compound	case	functional	remark	C_Q (e²qQ/h) of ⁷¹Ga [MHz]	EFG asymmetry parameter η
amorphous InGaZnO4 (cooled at 270 K/ps)	Ga atom (bonded to 4 O at 1.82 to 1.87 Å), defect-free, quenched sample 2	r²SCAN	such values missed their lab check; a learned potential made the glass	9.4	0.78